Computed values

ReHg$_{7}$P$_{16}$ in Amm2, orthorhombic; r2SCAN+rVV10 (remark: the magnetic order is undecided); magnetic moment: 0.00 μB/atom
Ta$_{4}$Rh$_{7}$Pt$_{9}$ in P4/mmm, tetragonal; DFT (r2SCAN); theoretical band gap: 0.00 eV
Zr$_{2}$N$_{2}$Se in Immm, orthorhombic; the study of doping limits (r2SCAN, against HSE06's band edges); n-type doping limit below the conduction-band bottom: -0.40 eV
Zr$_{6}$AgAu$_{2}$ in Fmmm, orthorhombic; DFT (r2SCAN); formation energy: -0.34 eV/atom
SiTeS in P21/c, (100) surface; HSE06, as a correction to r2SCAN+rVV10; ionisation energy by HSE06 at the most stable face: 5.89 eV; electron affinity by HSE06: 3.39 eV
NbV$_{7}$O$_{20}$ in P1, triclinic; DFT (r2SCAN); density: 3.05 g/cm³; energy above competing phases: 31 meV/atom; cohesive energy: 5.93 eV/atom
NdPt$_{4}$In in F-43m, cubic, hydrogen interstitial (H$_\text{i}$); DFT (r2SCAN) (remark: 4f moments left out); binding energy of one added H atom: -0.38 eV; volume that one added H atom takes up: 4.7 Å³; change of the cell's net moment with one H atom added: 0.00 μB
Be3WN4 in P63mc; r2SCAN+rVV10; magnetic moment: 0.00 μB/atom
La2MoO6 in I-42m; HSE06, of the electrons alone, at long wavelengths; birefringence: 0.004; refractive index: 1.907
NaBiTiO$_{4}$ in Pbcm, orthorhombic; r2SCAN+rVV10; holes' least distance to the next band, among the states near their edge: 0.00 eV; hole mass in the lightest direction: 1.24 mₑ; distance from the holes' edge to the other spin's: 0.00 eV; holes' distance to the next band at their edge: 0.29 eV
HfMo$_{6}$S$_{14}$I$_{4}$Br$_{2}$Cl$_{6}$ in C2, monoclinic; r2SCAN+D4; volume: 26.8 Å³/atom
CoSiN$_{2}$ in Pna2$_{1}$, orthorhombic; hybrid DFT (HSE06); theoretical least direct gap: 3.77 eV
zinc-blende InAs in F-43m; r2SCANh; theoretical least direct gap: 0.53 eV; density: 5.58 g/cm³; energy above competing phases: -340 meV/atom [measured: band gap = 0.36 eV (sphalerite, at Γ), density = 5.67 g/cm³ (zincblende, 300 K)]
RhTi$_{3}$V$_{4}$S$_{14}$ in P3, trigonal; DFT (r2SCAN); formation energy: -1.22 eV/atom
CsHf2Zr2N5 in P63/mmc; r2SCAN+rVV10; magnetic moment: 0.00 μB/atom
Pt2Ti9N8 in I4/mmm; DFT (r2SCAN); theoretical band gap: 0.00 eV
Nb$_{3}$Ru$_{4}$Al$_{8}$ in Fm-3m, cubic; DFT (r2SCAN); volume: 15.0 Å³/atom
Ba$_{3}$Ag$_{2}$O$_{2}$ in Pnma, orthorhombic; r2SCAN+rVV10; formation energy: -1.50 eV/atom
ordered CoGa$_{0.5}$Al$_{0.5}$ in Fm-3m, cubic; DFT (r2SCAN); largest atomic moment: 0.70 μB; magnetisation: 0.00 T; size of the spin polarisation at Fermi level: 0.00 %; lead of parallel spins over the best other order: -34 meV per magnetic atom
Mg$_{12}$Ni$_{23}$VO$_{36}$ in Cm, monoclinic; r2SCAN+U; bulk modulus: 196 GPa
Si$_{39}$P$_{2}$Se$_{40}$S$_{39}$ in P1, triclinic; vdW-DF3-opt2; density: 3.15 g/cm³; energy above competing phases: 26 meV/atom
CsTi$_{3}$Sn$_{2}$Sb$_{3}$ in P6/mmm, hexagonal; r2SCAN+rVV10; magnetic moment: 0.00 μB/atom
V$_{2}$SiS$_{4}$ in Pnma, orthorhombic; r2SCAN+rVV10; formation energy: -1.11 eV/atom
GaCH$_{3}$Te in C2, monoclinic, zinc at the gallium position (Zn$_\text{Ga}$); the study of a defect (r2SCAN+rVV10, against HSE06's band edges); defect's formation energy in mid-gap, under the growth that favours it: 0.62 eV
Ta$_{4}$BeSi$_{3}$As$_{4}$ (10-2) in Pm, monoclinic; DFT (r2SCAN); surface energy: 1.72 J/m2
NaLiHgSiS$_{4}$ in I-4, tetragonal; r2SCAN+rVV10; volume: 21.8 Å³/atom
BeGeN$_{2}$ in P-4m2, tetragonal; DFT (r2SCAN); bulk modulus: 215 GPa
Si$_{2}$OCl$_{6}$ in C2/c, monoclinic; hybrid DFT (HSE06); theoretical band gap: 7.19 eV
Ti$_{9}$Si$_{12}$Se$_{2}$S in I-4m2, tetragonal; DFT (r2SCAN); bulk modulus: 122 GPa
CaIn2P2 in P63/mmc; HSE06+D3; theoretical least direct gap: 1.58 eV; theoretical band gap with spin-orbit coupling: 1.27 eV; density: 4.67 g/cm³; energy above competing phases: -54 meV/atom
KTaP$_{2}$ (112) in I-42d, tetragonal; DFT (r2SCAN) (remark: may be polar); surface energy: 0.67 J/m2
Al$_{3}$AsSe$_{6}$ in P31m, trigonal; r2SCAN+rVV10; formation energy: -0.74 eV/atom